Relaxed structures from a DFT study of an O vacancy near the interface of amorphous Y2O3 on amorphous SiO2

They can include metastable forms and reference structures, such as a clean host or a free molecule. Learned potentials proposed many of the starting structures, and made any amorphous part.

A periodic cell (O259Si70Y80, charge +1, net moment 1 μB), relaxed in HSE06:
409
Lattice="11 11 0 -11 11 0 0 0 24.2653" pbc="T T T"
Y -9.8 12.013 0.028
Si 1.2 5.839 0.152
Si 1.237 16.921 0.17
O -0.295 5.318 0.518
Y -2.046 6.672 0.458
Y -3.737 9.625 0.515
Y 7.325 9.664 0.457
Si 4.27 11.956 0.536
O -0.638 13.268 0.518
Y -1.921 17.699 0.522
O -0.571 2.328 0.625
O -4.128 7.534 0.59
O 7.002 7.546 0.622
O -0.174 16.237 0.562
O 1.332 7.372 0.696
Si -6.752 11.885 0.696
O 1.155 18.461 0.727
O 5.725 11.412 0.916
O 2.298 5.018 1.013
O -2.317 11.249 0.96
O 8.711 11.307 1.025
O 2.521 16.334 0.969
Y -5.955 6.694 1.133
O -5.33 11.272 1.051
Y 5.18 6.714 1.201
O 5.479 15.606 1.212
O -5.453 15.618 1.312
O -1.928 8.569 1.464
O -1.863 19.602 1.516
O -3.078 3.092 1.706
O -7.29 8.362 1.716
O 3.819 8.361 1.724
O 3.294 12.606 1.692
O -7.784 12.534 1.789
O -3.042 14.079 1.778
O -10.184 11.029 1.893
O 0.803 11.067 1.882
Y -7.234 14.72 2.094
Y 3.744 14.752 2.119
Y -0.911 4.03 2.349
Y -0.938 14.916 2.263
O -2.416 5.87 2.401
O -2.352 16.835 2.435
O 6.749 9.657 2.544
O -4.252 9.621 2.601
Y 7.099 12.1 2.631
Y -3.876 12.068 2.666
Y 2.077 7.041 2.82
Y -0.85 9.967 2.751
Y -0.861 21.017 2.822
Y 2.048 18.069 2.876
O -5.46 13.661 3.131
O 5.526 13.706 3.097
Y -4.09 4.456 3.202
O -5.188 6.469 3.25
Y -3.42 7.76 3.217
Y 7.617 7.79 3.19
O 5.901 6.464 3.349
Y -4.076 15.423 3.312
Y 1.883 12.072 3.442
Y -9.179 12.058 3.51
O 0.461 13.84 3.527
O 0.431 2.821 3.592
O 3.293 5.187 3.647
O 0.475 5.684 3.743
O 0.713 8.577 3.696
Y 4.779 9.427 3.696
O 3.258 16.198 3.663
Y -6.188 9.444 3.784
O -2.1 11.5 3.816
O 0.484 16.724 3.815
O 0.692 19.609 3.752
O 8.839 11.545 3.932
O -2.211 3.844 4.374
O -7.667 7.921 4.503
O 3.34 7.907 4.481
O -1.965 8.794 4.456
O 3.276 10.735 4.454
O -7.721 10.761 4.525
O -4.92 11.352 4.521
O 6.031 11.383 4.462
O -1.988 19.823 4.479
O -2.324 14.71 4.589
Y -0.597 7.172 4.915
O -8.092 13.535 4.894
O 2.943 13.549 4.851
Y 1.649 4.33 5.039
Y 1.642 15.332 5.05
Y -0.624 18.188 4.958
Y -1.076 2.052 5.119
Y -1.026 12.953 5.098
Y 4.524 6.181 5.195
O -4.712 8.376 5.234
O 6.303 8.484 5.225
O 0.671 11.347 5.22
Y -5.978 13.141 5.191
Y 5.077 13.204 5.183
Y 4.543 17.186 5.181
O -10.41 11.341 5.292
Y 1.901 9.342 5.421
Y 7.585 10.334 5.427
O -5.068 15.29 5.434
O 5.988 15.328 5.351
Y -9.097 9.34 5.464
Y -3.296 10.348 5.486
O -1.909 6.296 6.377
O -1.97 17.318 6.402
Y -3.079 4.469 6.504
O 2.912 5.46 6.514
O -2.485 12.165 6.513
O 8.181 13.095 6.545
O 2.938 16.443 6.521
O 0.455 3.007 6.551
O 0.657 7.787 6.577
O 0.461 13.974 6.552
O 0.64 18.795 6.614
Y 2.109 12.428 6.724
Y -3.173 15.543 6.653
Y -8.916 12.425 6.782
O -6.741 12.456 7.186
O 4.291 12.524 7.163
O -6.864 8.198 7.395
O 4.155 8.203 7.384
Y -4.673 7.995 7.454
Y 6.362 8.054 7.46
O -8.911 10.361 7.522
O -4.516 10.367 7.504
O 2.092 10.378 7.502
O 6.594 10.482 7.451
O -4.379 5.851 7.919
Y 2.315 7.032 7.962
O -4.326 16.976 8
Y 2.309 18.008 7.974
Y -1.024 6.775 8.312
O -2.032 8.946 8.396
Y 0.003 10.066 8.383
Y -6.673 10.277 8.386
Y 4.31 10.296 8.403
Y -3.37 12.073 8.415
Y 7.627 12.205 8.415
Y -1.044 17.759 8.353
O -2.047 19.916 8.389
Y 0.009 21.017 8.365
O -1.964 4.467 8.542
Y -0.12 3.264 8.635
O -4.383 14.077 8.635
O -1.905 15.51 8.57
O 0.795 5.352 8.724
Y -0.057 14.25 8.673
Y -6.63 13.862 8.829
Y 4.261 13.88 8.849
O 0.849 16.345 8.755
O -1.121 1.15 8.921
O 2.098 13.171 8.926
O 2.145 2.151 8.956
O -1.114 12.203 9.056
O 0.568 8.167 9.154
O 0.567 19.151 9.181
O 6.482 13.915 9.346
O -5.124 8.665 9.546
O 5.844 8.798 9.508
Y -3.767 4.962 9.778
Y -3.761 15.917 9.819
O 4.586 12.078 9.921
O -6.238 12.119 9.961
O -2.358 6.846 10.287
O 2.749 7.001 10.274
Y -3.167 9.039 10.311
Y 7.812 9.087 10.303
O 3.218 9.74 10.341
O -2.39 17.87 10.31
O 2.768 18.033 10.277
O -7.731 9.785 10.358
O -10.287 10.672 10.358
O 0.701 10.655 10.383
O 3.592 4.186 10.548
O -3.278 11.209 10.521
O 7.726 11.249 10.475
O 3.605 15.16 10.609
Y 1.615 5.216 10.681
Y 1.643 16.243 10.728
Y -8.432 11.825 10.843
O 0.152 3.395 10.908
Y 2.545 11.801 10.862
O 5.505 6.022 11.043
O 0.207 14.45 10.964
O -5.472 5.951 11.072
Y -6.431 8.035 11.147
Y 4.564 8.078 11.126
Y 1.317 8.609 11.088
Y 9.88 11.754 11.096
Y 1.331 19.649 11.092
Y -1.102 11.73 11.163
O -0.011 6.502 11.52
Y 6.137 12.576 11.504
O -0.006 17.546 11.488
Si 4.701 4.74 11.615
O -1.208 9.426 11.634
Y -4.815 12.411 11.647
O -5.169 14.581 11.631
O -1.263 20.486 11.613
Si -1.599 6.376 11.654
Si 4.659 15.746 11.728
Si -1.589 17.413 11.653
O -2.259 4.885 11.817
O -2.217 15.9 11.794
O 8.299 13.292 12.043
O -2.695 13.295 12.053
O 5.623 14.568 12.172
O 0.86 1.453 12.395
O 6.418 9.039 12.383
O -4.559 9.06 12.367
O 0.837 12.471 12.431
Si 0.486 2.998 12.453
Si 0.491 14.023 12.509
O 4.117 11.922 12.569
O -6.847 11.978 12.667
O 3.056 8.353 12.8
O -7.955 8.489 12.803
Si -2.274 14.623 12.836
Si -2.277 3.598 12.854
O 1.676 4.039 12.878
O -2.108 7.311 12.9
O 3.675 16.485 12.889
O -2.06 18.343 12.918
O 3.855 5.22 12.986
O 1.658 15.058 13.008
Si -1.43 8.781 13.092
Si -1.463 19.854 13.08
O -0.77 3.36 13.401
O -0.794 14.368 13.435
O 0.041 8.549 13.743
O 0.032 19.729 13.717
Si -4.066 9.68 13.767
Si 6.878 9.702 13.781
O 6.235 11.243 13.847
Si 2.497 5.047 13.872
O -2.428 9.805 13.855
O 8.519 9.83 13.862
O -4.721 11.22 13.865
Si 2.402 16.236 13.86
Si 4.581 11.455 14.018
O -3.242 15.115 14.007
O 1.339 17.465 14.016
O -3.184 4.036 14.088
O 1.507 6.33 14.101
Si -6.372 11.485 14.11
Si -7.557 8.644 14.337
Si 3.452 8.581 14.332
O 4.091 10.028 14.536
O -6.909 10.079 14.646
O -6.535 7.463 14.825
Si 0.905 7.671 14.821
Si 0.834 18.805 14.798
O 4.458 7.436 14.921
O -4.399 8.842 15.104
O -4.163 6.226 15.221
O 6.555 8.892 15.15
O 4.121 12.486 15.171
O -4.164 17.295 15.241
O 2.737 4.435 15.333
O 2.14 8.569 15.281
O -6.68 12.559 15.272
O 2.138 19.584 15.298
Si -3.623 15.798 15.403
O 2.748 15.832 15.372
Si -3.588 4.739 15.462
Si -5.103 7.474 15.582
Si 5.889 7.52 15.682
O 0.16 15.284 15.938
O 0.199 3.889 15.97
O -4.814 14.883 15.976
O 0.006 7.436 16.129
O 6.215 14.874 16.089
O -0.106 18.608 16.084
O -2.283 4.744 16.437
O 2.001 13.614 16.405
Si 1.705 15.181 16.424
O -2.34 15.768 16.395
Si 1.737 3.888 16.489
Si 3.347 12.759 16.557
O 2.17 2.357 16.761
Si -7.368 12.64 16.762
O -1.494 13.284 16.846
O -1.658 2.208 16.887
Si -1.113 3.722 16.905
Si -1.099 14.852 16.86
O -5.33 7.502 17.198
O 5.713 7.492 17.311
O 2.797 11.456 17.325
O -3.985 12.712 17.343
Si -4.899 14.07 17.348
O 6.846 12.616 17.364
O 4.368 13.644 17.436
Si 5.933 13.972 17.378
Si -0.368 7.837 17.649
O -1.857 8.462 17.637
O -6.426 13.668 17.609
Si -0.525 18.903 17.612
O -2.059 19.393 17.651
O 1.762 4.846 17.805
Si -2.47 12.573 17.93
O 1.782 15.933 17.862
O 4.116 9.398 17.953
O -4.138 9.709 17.967
Si 8.363 12.491 17.952
O 6.724 9.721 18.117
O 8.914 11 18.173
O -1.977 11.064 18.167
Si -5.335 8.669 18.292
O -0.62 3.995 18.433
Si 5.496 8.708 18.367
O 0.574 8.892 18.437
O -6.808 9.338 18.39
O -0.631 15.088 18.404
O -0.293 17.57 18.445
O 0.302 20.023 18.44
O -0.296 6.494 18.502
Si -2.604 9.62 18.47
Si 8.261 9.576 18.518
O -4.307 15.036 18.513
Si 3.39 10.682 18.595
O 6.353 14.814 18.697
Si 0.483 5.118 18.792
Si 0.463 16.201 18.791
O 4.415 11.71 19.303
O -2.481 13.342 19.365
O 8.353 13.252 19.386
O -6.74 11.686 19.492
Si -7.362 10.202 19.648
O 2.373 10.152 19.727
O -4.977 8.302 19.845
O -8.928 10.226 19.757
Si -3.64 14.371 19.832
Si 1.12 9.159 19.944
O 5.481 8.498 19.979
Si 7.157 14.179 19.954
Si 0.816 20.251 19.95
O -2.487 9.242 20.063
O 8.383 9.21 20.098
O 0.966 5.167 20.317
O 0.881 16.254 20.34
O -4.853 13.527 20.475
O 1.418 7.762 20.72
Si -5.757 12.239 20.667
O 1.161 18.867 20.736
O 0.054 9.986 20.849
Si 4.89 12.217 20.755
O 6.122 13.262 20.781
O -3.114 15.492 20.839
O -3.276 4.372 20.858
O -4.746 10.972 20.896
O -0.201 21.1 20.87
Si -5.186 9.412 21.027
O 3.227 17.286 20.975
O 3.333 5.995 21.087
O -6.811 9.528 21.084
Si 1.745 6.245 21.243
Si 1.628 17.381 21.225
O -2.647 6.882 21.375
Si 5.326 9.25 21.436
Si -2.682 8.48 21.461
Si 8.199 8.571 21.547
O 5.412 10.875 21.459
O 3.675 13.014 21.459
O -2.595 17.976 21.521
O -5.171 6.069 21.576
O 5.927 6.073 21.686
Si -3.624 5.636 21.789
O -6.785 12.6 21.829
Si -3.517 16.674 21.866
Si 4.314 16.989 22.143
O 4.072 8.77 22.213
O -4.136 8.915 22.178
O 6.776 8.956 22.233
Si 4.429 5.77 22.255
Si -0.324 10.023 22.426
O -6.496 15.149 22.545
Si -0.419 21.124 22.474
O -1.593 8.949 22.58
O 4.14 15.433 22.605
O -1.739 20.132 22.683
O 1.307 6.005 22.771
Si 3.532 13.931 22.795
O 1.331 17.125 22.788
Si -7.233 13.744 22.877
O -0.834 11.47 22.983
O 10.217 11.577 23.087
O 0.937 20.809 23.241
O 2.256 2.646 23.26
O -3.319 5.253 23.316
O -6.903 7.088 23.315
O 0.959 9.771 23.316
O -3.021 12.923 23.33
O 8.074 12.979 23.341
O -3.174 16.227 23.371
O 2.121 13.787 23.459
O 4.076 6.565 23.588
O 4.669 13.303 23.86
Y 2.845 8.733 23.974
Y -8.299 8.772 24.09
O -7.675 10.898 24.099
O 3.295 10.942 24.056
Si -1.777 12.336 24.121
Si 9.265 12.431 24.225
O -6.305 13.317 24.202
Y 6.771 14.404 24.155
Y -4.183 14.451 24.228
Y 1.183 11.956 24.258

A periodic cell (O259Si70Y80), relaxed in HSE06:
409
Lattice="11 11 0 -11 11 0 0 0 24.2653" pbc="T T T"
Y -9.8 11.965 0.013
Y 1.193 11.96 0.006
Si 1.238 16.966 0.133
Si 1.234 5.886 0.163
Y -1.959 6.696 0.432
Y -1.959 17.701 0.424
O -0.608 2.29 0.542
O -0.233 5.294 0.53
Y -3.704 9.654 0.491
Y 7.28 9.652 0.487
O -0.605 13.3 0.544
O -0.211 16.322 0.476
Si -6.735 11.902 0.637
Si 4.254 11.91 0.618
O 1.295 7.427 0.69
O -4.047 7.56 0.653
O 6.942 7.553 0.657
O 1.271 18.486 0.721
O 2.381 5.159 1.048
O -2.291 11.278 1.02
O 8.698 11.277 0.988
O 2.406 16.228 0.989
Y -5.876 6.687 1.147
O -5.327 11.288 1.069
O 5.659 11.29 1.051
Y 5.122 6.676 1.163
O -5.492 15.57 1.239
O 5.512 15.581 1.213
O -1.87 19.591 1.448
O -1.857 8.584 1.462
O -7.168 8.374 1.7
O 3.824 8.37 1.703
O 3.264 12.602 1.731
O -3.064 14.069 1.703
O 7.928 14.07 1.687
O -7.722 12.594 1.753
O -10.222 11.091 1.913
O 0.775 11.09 1.907
Y -7.252 14.743 2.118
Y 3.738 14.759 2.063
Y -0.943 3.965 2.28
O -2.387 5.833 2.337
Y -0.933 14.982 2.268
O -2.374 16.837 2.332
O -4.16 9.656 2.62
O 6.83 9.659 2.618
Y 7.123 12.094 2.646
Y -3.872 12.091 2.664
Y 2.072 7.069 2.822
Y -0.861 9.993 2.791
Y 2.075 18.085 2.819
Y -0.859 20.989 2.78
Y -3.367 7.733 3.143
Y 7.631 7.735 3.136
O -5.447 13.681 3.128
O 5.535 13.684 3.096
Y -4.083 4.428 3.2
Y -4.072 15.429 3.219
O -5.12 6.449 3.28
O 5.883 6.448 3.29
Y -9.145 12.083 3.48
Y 1.852 12.088 3.469
O 0.453 2.85 3.566
Y -6.211 9.436 3.646
Y 4.783 9.436 3.645
O 0.45 13.857 3.553
O 3.298 16.194 3.636
O 3.302 5.204 3.664
O 0.725 8.623 3.725
O 0.724 19.63 3.733
O 0.512 5.745 3.798
O 0.509 16.75 3.784
O 8.864 11.515 3.945
O -2.137 11.515 3.962
O -2.214 3.807 4.347
O -7.708 10.745 4.431
O 3.286 10.748 4.425
O -2.206 14.82 4.358
O -1.975 19.763 4.445
O -7.633 7.926 4.469
O 3.362 7.927 4.469
O -1.974 8.765 4.454
O -4.956 11.366 4.495
O 6.041 11.373 4.479
O -8.055 13.547 4.89
O 2.93 13.546 4.884
Y 1.665 4.348 5.04
Y -0.561 7.207 4.969
Y 1.66 15.348 5.026
Y -0.563 18.207 4.97
Y -1.046 2.047 5.108
Y -1.05 13.057 5.108
Y 4.561 6.203 5.179
O -4.707 8.4 5.234
O 6.291 8.401 5.232
Y -5.924 13.189 5.198
Y 5.061 13.192 5.17
Y 4.561 17.191 5.157
O -10.349 11.369 5.297
O 0.648 11.369 5.282
Y -9.049 9.361 5.438
Y 1.945 9.361 5.431
Y -3.417 10.245 5.398
Y 7.578 10.247 5.381
O -4.996 15.314 5.39
O 5.999 15.308 5.369
O -1.84 6.248 6.401
O -1.84 17.25 6.412
O 0.476 3.012 6.545
Y -3.058 4.451 6.511
O 2.937 5.473 6.513
O 0.473 14.014 6.541
Y -3.058 15.453 6.536
O 2.938 16.473 6.495
O 0.68 7.876 6.628
O -2.728 13.146 6.601
O 8.268 13.146 6.59
O 0.683 18.878 6.622
Y -8.891 12.444 6.768
Y 2.104 12.44 6.752
O -6.695 12.502 7.196
O 4.302 12.507 7.168
O -6.84 8.198 7.402
O 4.171 8.177 7.393
O 6.633 10.435 7.439
Y -4.656 7.987 7.468
Y 6.363 7.984 7.47
O -8.854 10.38 7.528
O -4.366 10.437 7.452
O 2.147 10.375 7.519
O -4.34 5.87 7.939
Y 2.328 7.012 7.98
O -4.33 16.872 7.964
Y 2.323 18.011 7.967
Y -1.031 6.723 8.369
O -2.006 8.883 8.402
Y 0.052 9.969 8.362
Y -6.672 10.28 8.421
Y 4.33 10.268 8.405
Y -3.339 12.18 8.413
Y 7.652 12.178 8.396
Y -1.039 17.721 8.385
O -2.021 19.871 8.398
Y 0.049 20.975 8.355
Y -0.106 3.239 8.635
O -1.945 4.476 8.586
Y -0.1 14.237 8.639
O -1.941 15.479 8.61
O 0.83 5.32 8.736
O 0.835 16.323 8.728
O -1.103 1.116 8.923
O -1.098 12.123 8.945
O 2.102 13.172 8.937
Y -6.71 13.85 8.887
Y 4.283 13.852 8.855
O 2.109 2.176 8.956
O 0.587 8.105 9.199
O 0.583 19.113 9.19
O -4.489 13.897 9.309
O 6.502 13.895 9.318
O -5.131 8.727 9.521
O 5.86 8.73 9.516
Y -3.756 4.937 9.804
Y -3.759 15.932 9.834
O 4.598 12.048 9.923
O -6.397 12.056 9.972
O -2.376 6.849 10.325
O 2.772 6.967 10.289
Y -3.162 9.069 10.303
Y 7.828 9.073 10.296
O -2.396 17.851 10.342
O 2.776 17.981 10.267
O -7.755 9.723 10.37
O 3.236 9.706 10.353
O -10.291 10.627 10.369
O 0.704 10.615 10.373
O -3.26 11.233 10.489
O 7.73 11.237 10.466
O 3.614 15.137 10.61
O 3.619 4.129 10.651
Y 1.637 5.182 10.704
Y 1.638 16.197 10.694
O 0.144 3.379 10.925
Y -8.448 11.78 10.889
Y 2.549 11.771 10.853
O 0.168 14.403 10.932
O -5.477 5.944 11.066
O 5.51 5.953 11.101
Y -6.42 8.021 11.141
Y 4.578 8.03 11.149
Y 1.335 8.584 11.118
Y -1.104 11.723 11.113
Y 9.888 11.733 11.094
Y 1.337 19.594 11.106
O -0.01 6.475 11.518
Y 6.15 12.547 11.505
O -0.017 17.492 11.487
O -1.252 9.447 11.643
Y -4.839 12.534 11.551
O -1.276 20.469 11.618
Si -1.599 6.371 11.678
Si 4.668 15.728 11.726
Si -1.599 17.382 11.687
Si 4.679 4.721 11.762
O -2.264 4.879 11.835
O -2.254 15.887 11.867
O -2.694 13.282 12.088
O 8.289 13.282 12.066
O -5.282 14.569 12.113
O 5.667 14.561 12.126
O 0.823 1.436 12.415
O -4.565 9.035 12.381
O 6.428 9.033 12.389
O 0.844 12.443 12.401
Si 0.458 2.985 12.474
Si 0.483 13.992 12.477
O 4.121 11.915 12.574
O -6.878 11.973 12.661
O -7.949 8.347 12.796
O 3.065 8.346 12.822
Si -2.297 3.594 12.875
O 1.639 4.03 12.916
O -2.079 7.306 12.932
Si -2.275 14.594 12.899
O 1.66 15.034 12.944
O 3.708 16.418 12.926
O -2.053 18.329 12.944
O 3.737 5.349 13.004
Si -1.454 8.802 13.104
Si -1.462 19.841 13.087
O -0.794 3.347 13.425
O -0.768 14.343 13.435
O 0.043 8.611 13.723
O 0.044 19.701 13.698
Si -4.107 9.677 13.789
Si 6.885 9.695 13.789
Si 2.397 16.18 13.848
Si 2.413 5.085 13.9
O -2.463 9.792 13.886
O 8.527 9.824 13.872
O -4.751 11.219 13.878
O 6.234 11.234 13.857
Si 4.578 11.454 14.027
O 1.345 17.419 14
O -3.196 4.067 14.105
O 1.407 6.349 14.126
Si -6.407 11.443 14.089
O -3.158 15.053 14.147
Si -7.55 8.557 14.328
Si 3.452 8.578 14.356
O -6.894 9.991 14.53
O 4.086 10.03 14.554
Si 0.864 7.719 14.825
Si 0.841 18.763 14.775
O -6.551 7.408 14.909
O 4.456 7.443 14.962
O -4.441 8.847 15.138
O 6.563 8.881 15.154
O 4.11 12.495 15.171
O -4.162 17.278 15.225
O -4.182 6.248 15.287
O 2.131 8.567 15.293
O -6.859 12.37 15.334
O 2.132 19.56 15.274
O 2.691 4.472 15.355
O 2.69 15.744 15.36
Si -3.628 4.756 15.481
Si -3.623 15.789 15.488
Si -5.125 7.489 15.682
Si 5.906 7.505 15.689
O 0.141 4.009 15.979
O 0.104 15.226 15.99
O -0.062 7.527 16.116
O -4.841 14.928 16.081
O 6.171 14.863 16.064
O -0.085 18.549 16.063
Si 1.658 15.132 16.448
Si 1.678 3.911 16.488
O -2.348 4.76 16.485
O 1.985 13.567 16.477
O -2.383 15.81 16.539
Si 3.353 12.735 16.577
O 2.004 2.342 16.686
Si -7.559 12.594 16.79
O -1.65 2.239 16.872
Si -1.151 3.768 16.923
O -1.589 13.305 16.897
Si -1.148 14.856 16.952
O -5.325 7.524 17.304
O 5.771 7.465 17.322
O 2.859 11.391 17.31
O 6.855 12.626 17.349
O -4.095 12.693 17.337
Si -5.037 14.033 17.392
Si 5.93 13.975 17.372
O 4.373 13.618 17.462
O -6.593 13.689 17.508
Si -0.449 18.915 17.593
O -1.969 19.449 17.602
Si -0.416 7.87 17.652
O -1.92 8.446 17.676
O 1.754 4.806 17.845
O -6.814 9.567 17.789
Si 8.373 12.511 17.934
Si -2.581 12.553 17.934
O 1.76 15.925 17.861
O 4.147 9.32 18.024
O -4.191 9.724 18.046
O 6.772 9.702 18.115
O 8.942 11.029 18.143
O -2.034 11.056 18.134
Si -5.489 8.803 18.294
Si 5.562 8.671 18.391
O 0.513 8.934 18.442
Si -7.528 10.883 18.415
O -0.299 17.584 18.447
O 0.456 20.019 18.354
O -0.652 4.018 18.454
O -0.274 6.51 18.466
Si -2.662 9.62 18.491
Si 8.322 9.592 18.486
O -0.634 15.087 18.483
Si 3.417 10.631 18.606
O 6.383 14.839 18.665
O -4.569 14.876 18.693
Si 0.466 5.128 18.803
Si 0.462 16.223 18.817
O 4.458 11.644 19.303
O -6.445 11.687 19.316
O -8.674 10.337 19.436
O -2.604 13.279 19.386
O 8.364 13.262 19.371
O 2.352 10.156 19.717
Si 1.114 20.332 19.809
O -5.541 8.587 19.901
Si 1.073 9.201 19.943
Si 7.177 14.206 19.931
O 5.605 8.44 19.999
Si -3.785 14.226 19.955
O 8.499 9.211 20.055
O -2.566 9.27 20.076
O 0.922 5.2 20.336
O 0.905 16.334 20.35
O 1.463 18.937 20.591
O 1.367 7.805 20.73
Si 4.991 12.147 20.735
O 6.118 13.3 20.734
O -3.233 4.378 20.846
O 0.014 10.035 20.848
Si -5.976 12.189 20.764
O -4.838 13.33 20.779
O 0.099 21.144 20.788
O -3.205 15.399 20.874
O 3.3 6.068 21.041
O 3.31 17.119 21.009
Si 1.713 6.29 21.237
Si 1.741 17.438 21.194
O -2.616 6.909 21.337
Si 5.496 9.235 21.438
Si -5.595 9.28 21.392
O 5.684 10.848 21.365
O -5.333 10.887 21.438
O -2.597 17.899 21.399
Si -2.75 8.512 21.469
Si 8.329 8.506 21.474
O -7.244 12.826 21.52
O 3.747 12.785 21.531
O -5.116 6.071 21.576
O 5.888 6.081 21.642
Si -3.568 5.655 21.774
Si -3.563 16.654 21.818
Si 4.388 5.808 22.211
O -6.893 8.917 22.163
O -4.17 8.857 22.182
O 6.943 8.914 22.233
Si 4.392 16.82 22.172
O 4.224 8.879 22.253
Si -0.342 10.038 22.434
Si -0.276 21.084 22.37
O -6.598 15.202 22.54
O 4.367 15.21 22.493
O -1.507 19.981 22.519
O -1.635 8.993 22.582
O 1.32 6.04 22.777
Si -7.358 13.792 22.816
Si 3.633 13.792 22.797
O 1.35 17.256 22.753
O -0.811 11.48 23.039
O 10.204 11.494 23.01
O 1.019 20.821 23.241
O -3.242 5.273 23.303
O 0.967 9.767 23.283
O -2.98 12.904 23.335
O 8.031 12.919 23.309
O -3.241 16.256 23.342
O 2.21 2.742 23.445
O 2.204 13.744 23.437
O 4.043 6.636 23.527
O 4.099 17.667 23.489
Y 2.862 8.742 23.933
Y -8.139 8.754 23.919
O -6.266 13.196 23.945
O 4.728 13.214 23.935
O -7.715 10.92 24.128
O 3.273 10.925 24.107
Si 9.254 12.361 24.145
Y -4.211 14.414 24.14
Y 6.801 14.425 24.12
Si -1.75 12.363 24.17
